Compound & Space group & System & Functional & Remark & Result \\
\hline
Zn$_{3}$CdO$_{4}$ & Pmn2$_{1}$, no. 31 & V$_\text{Zn}$, Wyckoff position 4b at (0.25, 0.34, 0.5) & r2SCAN with HSE06 band edges & - & zero-phonon line for electron capture in charge state -1 0.78 eV; reorganization energy for electron capture by the q = -1 defect 0.53 eV; mean phonon energy E$_{ph}$ for capture of an electron by the -1 charge state 46 meV; lower bound on the Huang–Rhys factor S for electron capture in charge state -1 11.5; configuration-coordinate crossing-point barrier for electron capture by the -1 charge state 0.03 eV \\
tetragonal W$_{5}$Si$_{3}$ & - & dilute solid solution of iron & DFT (r2SCAN) & it replaces Si & dissolution energy at saturation 0.22 eV; solute misfit volume 0.4 Å³ per solute atom; impurity magnetic moment 1.9 Bohr magnetons \\
cubic diamond (C) & - & Pt$_\text{C}$ & DD-RSH-CAM & - & (1+/2+) thermodynamic transition level above the valence band edge 1.44 eV; (1+/2+) thermodynamic transition level below the conduction band edge 4.14 eV; (0/1+) thermodynamic transition level above the valence band edge 2.68 eV; (0/1+) thermodynamic transition level below the conduction band edge 2.89 eV; (1−/0) thermodynamic transition level above the valence band edge 4.15 eV; (1−/0) thermodynamic transition level below the conduction band edge 1.42 eV \\
Ge0.927C0.073 & Fd-3m & random alloy & DFT (r2SCAN) & - & alloy formation energy relative to the end members 163.1 meV/atom; regular solution parameter Ω 2.419 eV per shared site; density ρ 5.37 g/cm3; volume expansion relative to Vegard's rule 0.4 % \\
MgSiAsP & I2$_{1}$2$_{1}$2$_{1}$, no. 24 & Nb$_\text{Si}$ & r2SCAN with HSE06 band edges & - & (0/1+) thermodynamic transition level above the valence band edge 0.88 eV; (0/1+) thermodynamic transition level below the conduction band edge 1.02 eV; (1−/0) thermodynamic transition level above the valence band edge 1.77 eV; (1−/0) thermodynamic transition level below the conduction band edge 0.12 eV \\
Ag$_{2}$La$_{2}$O$_{2}$TeSe & P4mm, no. 99 & Sr$_\text{Ag}$, Δμ at the growth limit of lowest defect ΔH$_{f}$ & r2SCAN with HSE06 band edges & further charges may be stable & E$_{form}$ (E$_{F}$ at midgap) 2.59 eV \\
Rh$_{2}$ZnSe$_{4}$ & Fd$\bar{3}$m, no. 227 & V$_\text{Rh}$ & r2SCAN with HSE06 band edges & - & (2−/1−) thermodynamic transition level above the valence band edge 1.20 eV; (2−/1−) thermodynamic transition level below the conduction band edge 0.14 eV \\
CsAgO & I4/mmm & interstitial H & r2SCAN+rVV10 with HSE06 band edges & - & no. of unpaired electrons for defect charge +1 0.00; no. of unpaired electrons for defect charge 0 1; no. of unpaired electrons for defect charge -1 0.00 \\
bixbyite In2O3 & Ia-3 & C on O's site next to W on In's site & DFT (r2SCAN) & C_O–W_In(+7) has rearranged away from the named sites; the host may rearrange around C_O–W_In(+7); C_O–W_In(+7) may not be converged; the host may rearrange around C_O(+4); a level of C_O–W_In may be missing & E$_{bind}$ for C$_\text{O}^{4+}$ + W$_\text{In}^{3+}$ ⇌ (C$_\text{O}$-W$_\text{In}$)$^{7+}$ (> 0 is attractive) -3.91 eV \\
PtSeS & R$\bar{3}$m, no. 166 & - & r2SCAN+rVV10 & - & layer thickness z$_{max}$ − z$_{min}$ from atomic coordinates 2.58 angstrom; layer strain upon isolation from the bulk -0.6 %; interlayer d-spacing of the bulk 5.37 angstrom; shortest interatomic distance between layers 3.25 angstrom \\
GaPd$_{2}$Ca$_{2}$ & C2/c, no. 15 & neutral V$_\text{Pd}$, under palladium-rich conditions & DFT (r2SCAN) & - & defect formation energy (no ionic relaxation) 2.05 eV; Δμ$_{tot}$ 0.0 Bohr magnetons \\
(101) MoN surface & Pnma, no. 62 & N termination above 2 Mo & DFT (r2SCAN) & - & Δz of surface N (positive away from the slab center) 0.05 angstrom \\